{"formula": "GaNbO4 (gallium niobate)", "sg": "I-4m2", "case": "(100)-oriented surface, film 7.6 angstroms in thickness", "xc": "GGA-PBEsol", "calculated energy gap [eV]": 2.98}
{"formula": "Ge4S2SeTe", "sg": "Cm", "xc": "HSE06@PBE", "calculated energy gap [eV]": 1.16}
{"formula": "Ga5As4Sb", "sg": "Cm", "case": "(010) surface, 8.2 Å film", "xc": "HSE06@PBE", "calculated energy gap [eV]": 1.50}
{"formula": "Na3AsSe4", "sg": "P-421c", "xc": "DFT-LDA", "calculated energy gap [eV]": 0.36}